DFT results

crystal; space group; system; method; ionization potential [eV]
(001)-oriented HfSnO₄ surface; P2₁/c, no. 14; 8.0-Å-thick slab; LDA; 6.87
Hg4ZnTe5; Imm2; (100) surface, 4.5 Å film; optB88-vdW; 5.18
antimony telluride; R3̄m, no. 166; nanosheet, 2 ML; r2SCAN; 4.69
rhombohedral bismuth selenide; -; nanosheet, 2 ML; HSE06; 5.88
aluminum oxyfluoride; Pmmn, no. 59; nanosheet, 3 ML; PBE+D3(BJ); 7.93
(112̄0)-oriented HCdOCl surface; P6₃mc, no. 186; 9.1-Å-thick slab; PBE; 6.97
(100)-oriented In₃PAsSb surface; Imm2, no. 44; 4.4-Å-thick slab; PBE; 4.78
(100)-oriented t-zirconia surface; -; 7.2-Å-thick slab; revTPSS; 5.84